Calculated properties

At the rev-vdW-DF2 level, the band of the Si-O stretch of OH bonded to Si (mixed with the motion of the slab's own bonds; the lower in wavenumber of 2 such; one mode per cell) at the reacting site before the step O-HfCl3* + HCOOH → O-HfCl2(O2CH)* + HCl (earlier: HfCl4 binds at O-H and loses Cl as HCl) on α-cristobalite SiO2(101) with 4.9 single silanols per nm² (1.6 nm² cell) (remark: such values missed their lab check in r2SCAN+rVV10) shows a harmonic wavenumber of 903 cm^-1.